Computed values

thermal ALD of Ni2Si on Ni-terminated δ-Ni2Si(100) (axes b < a < c) from NiCp2, then Si2Cl6, then H2 (doses: 10 Pa for 2 s then 100 Pa for 10 s then 100 Pa for 10 s, with 5 s purges) was studied in a mean-field microkinetic model on rev-vdW-DF2 (worse than guessing on published processes) (remark: this model missed its lab check; the model has no sink for the precursor's carbon, so any that stays limits growth; no growth of Ni2Si, with solid SiC favoured; that may be false, as this functional puts deposition too far uphill), where its net growth per cycle of nickel at a deposition temperature of 100 °C equals 0.00 atoms/nm² and its net growth per cycle of silicon at a deposition temperature of 100 °C equals 0.00 atoms/nm².
Within harmonic transition-state theory on rev-vdW-DF2, the reaction NH3* + Cl* → NH2* + HCl* on Ni/Si-terminated NiSi(111) (remark: this method missed its lab check on barriers) is found to have a log10(kf/s⁻¹) at 200 °C, per site at unit coverages of 0.4, a log10(kf/s⁻¹) at 300 °C, per site at unit coverages of 2.8, a log10(kf/s⁻¹) at 400 °C, per site at unit coverages of 4.6 and a lg(k_rev/s⁻¹) at 300 °C, site-normalised, unit coverages of 12.2.
A surface Ru atom (bonded to 9 Ru, and to C and W of the adsorbate; level with the adsorbate-free surface's top heavy atom) beside intact adsorbed W(CO)6 on bare (0001)-oriented ruthenium surface (0.99 nm⁻² coverage) was studied in r2SCAN+rVV10 (remark: at best metastable, as a reacted form is lower), where its minimum Ru–Ru bond length equals 2.59 Å, its largest bonded Ru–Ru distance equals 2.78 Å, its surface–adsorbate Ru–C bond length equals 1.99 Å and its surface–adsorbate Ru–W bond length equals 2.71 Å.
Within harmonic transition-state theory on RPBE//rev-vdW-DF2, the reaction SiHI2* → SiHI* + I* on Co/Si-terminated CoSi(100) (remark: a bond is so stretched that an adsorbate may be little more than its pieces) is found to have a lg(k_rev/s⁻¹) at 300 °C, site-normalised, unit coverages of 10.5.